formula; symmetry; case; theory; remark; result
PbSnBe2PAs3; P1, no. 1; -; MACE-MPA-0 (machine-learned potential); -; incompressibility 68 GPa
ZnHgMg2Se4; I-42m, no. 121; -; DFT-PBEsol; -; incompressibility 52 GPa
lutetium pyrogermanate; C2/m, no. 12; neutral vacant O site (Va_O) (site 2 of 3), 33-atom cell, μi = μi(pure element); BLYP; doubtful: it includes the strain energy of another functional's geometry; formation energy E_f 3.52 eV
Hg2CdS2Se(010); Cmc2_1, no. 36; 3.6 Å thick film; DFT-PBEsol; -; calculated band gap Eg 1.20 eV
GaWSe4; C2/m, no. 12; -; DFT-PBEsol; -; formation enthalpy -0.32 eV/atom
NaLiPo; P4/nmm; Zn substituting for Li, 1 in 8; DFT-PBEsol; -; energy of substitution 2.01 eV
delafossite copper indium oxide; -; In-site Ca (Ca_In), 1 of 7 replaced; optB86b-vdW; doubtful; "total magnetization of the cell 0.000 Bohr magnetons; largest single-site spin moment (m_max) 0.000 Bohr magnetons"
ordered Sn0.125Ge0.5625Si0.3125; Cm, no. 8; Ge-site Bi (Bi_Ge) (site 2 of 9), 1 of 27 replaced; DFT-r2SCAN; -; "a-axis lattice constant 7.015 angstrom; unit-cell edge length b 4.048 angstrom; unit cell dimension c 26.77 angstrom; mean dopant–neighbour distance over the 4 closest atoms 2.775 angstrom; volumetric strain based on volume per atom 1.548 %"
TaTi; P4/mmm, no. 123; neutral antisite Ti on the Ta sublattice (Ti_Ta) (8-fold site), 32 atoms per supercell; DFT-PBEsol; -; near-Fermi-level density of states (DOS, window half-width ≈ 0.4 eV) 1.677 states/eV per atom
SnZrHf2Se8; P3m1, no. 156; Se-site Sb (Sb_Se) (site 2 of 8), 1 of 24 replaced; rVV10; doubtful; energy of substitution 2.20 eV
MoWS2Te2; P2_1/m, no. 11; Mo-site Sb (Sb_Mo), 1 of 4 replaced; r2SCAN+D3(BJ); -; energy of substitution 3.92 eV
θ-tantalum mononitride(11-20); -; 4.4 Å thick film; optB88-vdW; -; near-Fermi-level density of states (DOS, window half-width ≈ 0.2 eV) 1.111 states/eV per atom
WNb5C2N4; Imm2, no. 44; neutral vacant Nb site (Va_Nb) (site 3 of 3), 24 atoms per supercell; DFT-r2SCAN; -; "average outward breathing displacement of the defect's nearest neighbours 0.093 angstrom; maximum atomic displacement in the host lattice 0.145 angstrom"
NaN3; R-3m; (10-10) surface, 8.4 Å film; HSE12s; -; valence band maximum below the vacuum level 5.00 eV
InAlBSb3; Imm2; neutral Sb-on-Al antisite, 30-atom cell, from the pure elements; DFT (LDA); doubtful: it includes the strain energy of another functional's geometry; formation energy E_f 1.78 eV
V2Ag3LiK2O8; P-4, no. 81; -; optB88-vdW; -; electron band mass 0.84 m₀
Hf4TiS4Se6; P3m1; neutral Se vacancy (site 2 of 6), 45-atom cell, from the pure elements; PET-OMat-S+D3(BJ) (machine-learned potential); -; formation energy E_f 3.26 eV
CoIr2Ge4; -; (110) film, ≈10-Å-thick layer with the outermost Ge substituted by Al, indices in the ordered crystal's lattice basis; optB88-vdW; -; workfunction 4.67 eV
PtCaGeSi2; I4mm, no. 107; Ge-site As (As_Ge), 1 of 9 replaced; DFT-PBEsol; -; near-Fermi-level density of states (DOS, window half-width ≈ 0.4 eV) 0.284 states/eV per atom
MoWTaSe6; Cm, no. 8; -; DFT-r2SCAN; -; calculated band gap Eg 0.00 eV
Al4Ga4Se7S; P3m1, no. 156; neutral antisite Se on the Ga sublattice (Se_Ga) (site 1 of 4), 48 atoms per supercell; RS-DDH; doubtful; "total magnetization of the cell 0.500 Bohr magnetons; largest single-site spin moment (m_max) 0.150 Bohr magnetons"
LaAsP; P2_1/c, no. 14; -; DFT-PBEsol; -; incompressibility 69 GPa
layered lithium niobite; -; Nb-site Au (Au_Nb), 1 of 8 replaced; DFT-r2SCAN; -; energy of substitution 7.97 eV
RbKPtTe2; Imm2; (100) surface, 10.0 Å film; vdW-DF2; -; calculated band gap Eg 0.00 eV